Computed values

| Formula | Space group | Functional | Atomic volume [Å³ per atom] |
|---|---|---|---|
| Ti2FeZn3 | P6_3/mmc | r²SCAN | 14.4 |
| Co2CuGa4 | P4/mmm | r²SCAN | 13.2 |
| TaPd2Ge3 | Pbam | r²SCAN | 16.7 |
| LaRuF7 | P21/c | r2SCAN+rVV10 | 15.2 |
| Ta2VO7 | Pnna | r2SCAN+U+rVV10 | 11.2 |
| NbCrC | P4/nmm | r²SCAN | 12.1 |
| ScPdB | Cmcm | r²SCAN | 13.4 |
| W2CrCu3 | P1 | r²SCAN | 13.4 |